We ran r2SCAN on Remeika phase Ca$_3$Co$_4$Sn$_{13}$ (remark: metallic, and in good metals electrons carry most of the heat) and found that its Pugh's ratio B/G is 2.67, its longitudinal elastic wave velocity (v$_l$) is 3.98 km/s, its sound velocity v$_T$ (shear mode) is 1.99 km/s, its average sound velocity is 2.23 km/s, its Debye temperature θ$_D$ is 238 K and its κ$_{min}$ is 0.57 W/m·K. We ran r2SCAN on Cu$_2$ZnSiSe$_2$S$_2$ (No. 42) and found that its elastic constant C$_{11}$ is 128 GPa, its elastic constant C$_{12}$ is 39.5 GPa, its elastic constant C$_{13}$ is 64.3 GPa, its elastic constant C$_{22}$ is 143 GPa, its elastic constant C$_{23}$ is 63.2 GPa and its elastic constant C$_{33}$ is 108 GPa. We ran r2SCAN on LaErO$_3$ (No. 62) and found that its K$_0$ is 154 GPa. When Sn$_4$AsTe$_2$S (No. 10) is calculated with r2SCAN+rVV10, the shear modulus of elasticity is 26.3 GPa, the Young's modulus E is 68.4 GPa, the Poisson's ratio σ is 0.30, the density is 6.36 g/cc, the incompressibility K is 56.4 GPa and the elastic anisotropy index Aᵁ is 1.8. We ran r2SCAN on NiRuIr$_3$ (No. 11) and found that its spontaneous magnetization is 0.24 T and its spin polarization of the density of states at the Fermi level is 12 %. We ran r2SCAN on Cs2RbKF4 (P2/m) and found that its K–F nearest-neighbor distance is 2.75 angstrom, its Rb–F nearest-neighbor distance is 2.81 angstrom and its Cs–F nearest-neighbor distance is 2.94 angstrom. We ran r2SCAN on YbTiSbO$_6$ (No. 149) and found that its titanium electric field gradient (V$_{zz}$) is 1.87 ×10²¹ V/m², its η of the EFG at Ti is 0.00, its magnitude of the Ti quadrupole coupling constant is 11.1 MHz, its highest zero-field quadrupole resonance frequency of the Ti nuclei is 2.39 MHz, its antimony electric field gradient (V$_{zz}$) is 2.87 ×10²¹ V/m² and its η of the EFG at Sb is 0.00. When HfZrRhCu (No. 216) is calculated with r2SCAN, the plasma energy is 4.80 eV, the rms electron group velocity at E$_F$ is 4.29 ×10⁵ m/s and the ρλ is 9.54 ×10⁻¹⁶ Ω m².